{"compound": "In2AlAs2Sb", "space_group": "C2/m, no. 12", "method": "HSE", "N(E) within ~0.4 eV of E_F [states/eV per atom]": 0.341}
{"compound": "TaW2Mo", "space_group": "Imm2, no. 44", "method": "MACE-MPA-0 (machine-learned potential)", "remark": "without LO-TO splitting", "ω_max(Γ) [cm^-1]": 229}
{"compound": "VWCr2", "space_group": "P4/mmm, no. 123", "method": "TASK", "N(E) within ~0.4 eV of E_F [states/eV per atom]": 0.562}
{"compound": "In4Al4N2AsP5", "space_group": "Imm2", "method": "PET-MAD-S 1.6 (machine-learned potential)", "ΔE_f [eV atom⁻¹]": -0.4}
{"compound": "Ni3AgCu4", "space_group": "Pmm2, no. 25", "method": "r²SCAN+rVV10", "net magnetization [Bohr magnetons per atom]": 0.1}
{"compound": "Fe4PtPd", "space_group": "F-43m, no. 216", "system": "Mn_Fe, 1 out of 16", "method": "HSE", "remark": "doubtful", "substitution energy E_sub [eV]": 0.3}
{"compound": "CdSbO2Cl(010) surface", "space_group": "P2_1/m, no. 11", "system": "film thickness 8.0 Å", "method": "vdW-DF3-opt1", "remark": "doubtful: it includes the strain energy of another functional's geometry", "surface energy γ [J m-2]": 0.6}
{"compound": "ordered CoSn0.5Ge0.5(010) surface", "space_group": "P2_1/c, no. 14", "system": "film thickness 9.4 Å", "method": "DFT-LDA", "remark": "doubtful: it includes the strain energy of another functional's geometry", "surface energy γ [J m-2]": 1.7}
{"compound": "TiPt9Pd2", "space_group": "P4/mmm, no. 123", "system": "V_Pd^{0}, 24-atom cell, chemical potentials of the pure elements", "method": "r²SCAN+SOC", "remark": "doubtful: it includes the strain energy of another functional's geometry", "E_form [eV]": 0.9}
{"compound": "ordered Ga0.4Al0.6P", "space_group": "I-4m2, no. 119", "system": "Ga_Al^{0} (site 2 of 2), 50-atom cell, chemical potentials of the pure elements", "method": "r²SCAN", "E_form [eV]": 0.5}
{"compound": "VAl2Cl8", "space_group": "C2/c, no. 15", "system": "neutral native vanadium interstitial, 44-atom cell, chemical potentials of the pure elements", "method": "BEEF-vdW", "remark": "doubtful: it includes the strain energy of another functional's geometry", "E_form [eV]": 4.0}
{"compound": "K2H6CoP2O8", "space_group": "C2/m, no. 12", "system": "V_H^{0} (next to 1 O), periodic cell with 38 atoms", "method": "GGA-PBEsol", "total spin magnetic moment of the cell [Bohr magnetons]": 7, "highest spin magnetic moment among all atomic sites [Bohr magnetons]": 2.772}
{"compound": "Ga4Al2P3As3", "space_group": "P-4m2, no. 115", "method": "HSE", "remark": "doubtful: it includes the strain energy of another functional's geometry", "ΔE_f [eV atom⁻¹]": -0.5}
{"compound": "Rh2Pt3", "space_group": "I4/mmm, no. 139", "method": "GGA-PBEsol", "N(E) within ~0.2 eV of E_F [states/eV per atom]": 1.753, "VRH shear modulus G [GPa]": 114.8, "Hill-averaged Young's modulus [GPa]": 304.4, "C11 [GPa]": 455.2, "C12 [GPa]": 187.9, "C13 [GPa]": 233.8}
{"compound": "CaMgCu2P2", "space_group": "P-3m1, no. 164", "system": "Ca_i^{0}, periodic cell with 24 atoms", "method": "r²SCAN", "maximum atomic displacement in the host lattice [Å]": 3.054}
{"compound": "ScHfZr2", "space_group": "Pnma, no. 62", "method": "GGA-PBEsol", "average volume per atom [Å³/atom]": 22}
{"compound": "Al6C3N2", "space_group": "R-3m", "system": "H substituting for N, 1 in 8", "method": "BLYP", "remark": "doubtful: it includes the strain energy of another functional's geometry", "substitution energy E_sub [eV]": 4.5}
{"compound": "B2 CaHg(110) surface", "system": "film thickness 7.9 Å", "measured": "bulk CaHg (B2 (CsCl type), Pm-3m): band gap 0 eV (a metal, no gap)", "method": "r²SCAN", "calculated bandgap [eV]": 0.0}
{"compound": "ScGa3Al2N6", "space_group": "P-4m2, no. 115", "system": "V_Ga^{0} (site 1 of 2), periodic cell with 48 atoms", "method": "HSE", "remark": "doubtful: the cell, or its vacuum, may be too small for this result", "mean outward relaxation of the nearest neighbours around the defect [Å]": 0.527, "maximum atomic displacement in the host lattice [Å]": 0.880}
{"compound": "ordered Ba0.5Sr0.5GaAl", "space_group": "P4mm, no. 99", "system": "Ge_Ga (site 1 of 2), 1 out of 8", "method": "HISS+SOC", "N(E) within ~0.4 eV of E_F [states/eV per atom]": 0.245}
{"compound": "RbK4CuSb2", "space_group": "R-3m, no. 166", "method": "r²SCAN", "average volume per atom [Å³/atom]": 36}
{"compound": "CaMg2Rh", "space_group": "Pnma, no. 62", "system": "In_Mg, 1 out of 16", "method": "GGA-PBEsol", "length of lattice vector a [Å]": 7.781, "unit-cell parameter b [Å]": 7.848, "c [Å]": 5.608, "mean dopant-site bond length (CN = 12) [Å]": 3.115, "volumetric strain based on volume per atom [%]": 0.105}
{"compound": "TiTa2W4(001) surface", "space_group": "C2/m, no. 12", "system": "film thickness 21.3 Å", "method": "optPBE-vdW", "remark": "doubtful: it includes the strain energy of another functional's geometry", "surface energy γ [J m-2]": 3.4}
{"compound": "MgPt3O6", "space_group": "Cmmm, no. 65", "system": "Be_Mg, 1 out of 4", "method": "PET-OMat-S (machine-learned potential)", "substitution energy E_sub [eV]": 2.1}
{"compound": "Nb3TaVN5", "space_group": "Cm, no. 8", "method": "MACE-MPA-0 (machine-learned potential)", "VRH shear modulus G [GPa]": 148.8, "Hill-averaged Young's modulus [GPa]": 392.5, "largest normal-mode wavenumber at the simulation cell's Brillouin-zone center [cm^-1]": 557.9, "Nb3V2N5–Nb3Ta2N5 mixing energy (Cm endmembers as reference) [meV atom⁻¹]": 7.954, "Poisson's ratio ν_H in the Hill approximation": 0.319, "longitudinal wave velocity of the polycrystalline aggregate [km/s]": 7.832}
{"compound": "Ti3Ta2NbRu6", "space_group": "Fmm2, no. 42", "method": "r²SCAN", "length of lattice vector a [Å]": 6.219, "unit-cell parameter b [Å]": 6.220, "c [Å]": 18.72}
{"compound": "T-yttrium tantalate", "space_group": "I4_1/a, no. 88", "method": "r²SCAN", "median energy of optical transitions [eV]": 9.259}
{"compound": "Li2SrAg2P2(10-11) surface", "space_group": "R-3m, no. 166", "system": "film thickness 3.7 Å", "method": "rev-vdW-DF2", "N(E) within ~0.2 eV of E_F [states/eV per atom]": 0.193}
{"compound": "Cs2CdAsH", "space_group": "P21/m", "system": "(010) surface, 6.7 Å film", "method": "r²SCAN", "surface energy γ [J m-2]": 0.3}
{"compound": "Fe2Pt3Ni3", "space_group": "Pmmm, no. 47", "system": "H_i^{0}, 32-atom cell, chemical potentials of the pure elements", "method": "r²SCAN", "E_form [eV]": 0.6}
{"compound": "La2Pd6P", "system": "(0001) film, about 11 Å thick (on the ordered crystal's own axes), with Pt for the outermost Pd", "method": "r²SCAN", "work function Φ [eV]": 4.4}
{"compound": "TaMo2C2", "space_group": "P4/mbm, no. 127", "method": "TM", "N(E) within ~0.4 eV of E_F [states/eV per atom]": 0.569}